Q: What does PET-OMAD-S (machine-learned potential) give for ordered Zr₂.₅Ti₀.₅Sn (space group Pm)?
A: The polycrystalline transverse sound velocity is 2.579 km s⁻¹ and the Θ_D (elastic) is 311.1 K.